Simulation summary

Within PET-OMat-S (machine-learned potential), wurtzite-derived beta-CuGaO2 (-1.6% axial strain in the [001] direction) is found to have a strain energy E_s of 1.317 meV per atom and a uniaxial stress (tension positive) of -2.114 GPa. α-cristobalite GeO2 in #92 (-1% axial strain in the [100] direction) was studied in PET-OMAD-S (machine-learned potential), where its strain energy E_s equals 0.186 meV per atom and its uniaxial stress (tension positive) equals -0.407 GPa. ferroelectric LiTaO3 (-1% axial strain in the [1-100] direction) was studied in DFT (PBEsol), where its strain energy E_s equals 0.774 meV per atom and its uniaxial stress (tension positive) equals -2.077 GPa. Within vdW-DF-cx, Sn3S in #25 (under biaxial strain of +3% in the (001) plane, other dimensions fixed) is found to have a strain energy E_s of 17.96 meV per atom and a mean biaxial stress (tension positive) of 3.227 GPa.